Task: estimate the RPBE on rescaled r2SCAN geometries result for a self-supporting film (orientation (10-10), thickness 1.78 nm) of titanium (Ti) (P63/mmc) (14 atomic layers, both surfaces Ti-terminated and cleaved 0.85 Å above the next layer, T = 300 K, transport along [0001]) (remark: not checked against measurements; functionals differ widely on its moments).
Answer: ballistic conductance per unit width 11.7 G₀/nm, conductance per unit cross-section in the ballistic limit 0.503 ×10¹⁵ S/m², ballistic conductance per area normalized to the bulk value 0.729, σ/σ_bulk in the constant relaxation time approximation with τ = τ_bulk 0.488 and ratio of majority-spin to total ballistic conductance 55 %

Q: What does PBEsol on rescaled r2SCAN geometries give for a self-supporting film (orientation (110), thickness 1.18 nm) of hafnium disilicide (HfSi2) (Cmcm) (atomic layers: 20, termination: Si on both faces, as-cut spacing to next Si layer: 0.38 Å, temperature: 300 K, transport direction: [001]) (remark: not checked against measurements)?
A: The ballistic conductance per unit width is 4.52 G₀/nm, the conductance per unit cross-section in the ballistic limit is 0.298 ×10¹⁵ S/m², the ballistic conductance per area normalized to the bulk value is 0.706 and the σ/σ_bulk in the constant relaxation time approximation with τ = τ_bulk is 0.380.